DFT results

| compound | space group | case | theory | remark | result |
|---|---|---|---|---|---|
| Al₁₁Rb₃O₁₈ | Cm, no. 8 | - | r2SCAN+rVV10 | - | mean atomic volume 11.8 Å3/atom |
| Al₆CuNiCo₂ | P3m1, no. 156 | slab: large | DFT (r2SCAN) | −1.11 eV on another face | r2SCAN adsorption energy of H relative to that of CH₃ -0.85 eV |